Simulation summary

We ran AM05 on KLuO2 in P63/mmc and found that its calculated direct gap Eg,dir is 3.695 eV. When TiNb3Ru in R3m is calculated with MS0, the average volume per atom is 16.5 A^3/atom. We ran DFT (r2SCAN) on L10 NiFe in P4/mmm (remark: without LO-TO splitting) and found that its highest-frequency Γ mode without LO–TO splitting is 304 cm⁻¹. When ordered In0.6Ga0.2Al0.2Sb in Imm2 is calculated with LAK, the calculated band gap is 0.56 eV.